Simulation summary

Cd6Zn6S9TeSe2 (P31m) | DFT-r2SCAN | crystal density: 4.789 g/cm3 | average nearest-neighbor distance: 2.411 Å | lattice parameter a: 7.018 Å | cell parameter along the c axis: 13.34 Å | average distance between Se and its 4 nearest neighbours: 2.500 Å | average distance between Te and its 4 nearest neighbours: 2.657 Å